AlCu (R-3m)
functional: DFT (LDA)
remark: doubtful: it includes the strain energy of another functional's geometry
relative energy vs. the P-1 polymorph: 131.3 meV atom⁻¹